We ran DFT (r2SCAN) on Ta3CoB5 (P-62c) and found that its D_calc is 12.30 g/cm³, its energy relative to competing phases is 71 meV per atom, its cohesive energy is 7.27 eV/atom and its Fermi-level density of states is 0.27 per eV per atom.